Calculations on an O atom (bonded to 1 In, 1 Ga and 2 Zn; 2.58 Å from the defect) at interstitial H (charge -1; as H on metal; nearest metals Zn at 1.8 Å, In at 1.9 Å, Ga at 2.7 Å, In at 3.2 Å and Ga at 3.2 Å) in amorphous In-Ga-Zn-O (In:Ga:Zn = 1:3:2) with HSE06 on r2SCAN geometries (remark: such values missed their lab check; a learned potential made the glass; usually not the lowest form at this charge) yield a ¹⁷O QCC (C_Q) of 1.52 MHz. Calculations on Ti at the Σ9 (111)/(-1-15)[1-10] asymmetric tilt grain boundary in fcc Cu (one solute atom per 1.00 nm²) with DFT-PBEsol (remark: only its sign in r2SCAN was checked against measurements) yield a change in ideal work of separation per segregant atom, Rice-Wang thermodynamic model, segregant at its most favourable site on either fracture surface (negative if embrittling) of 0.17 eV.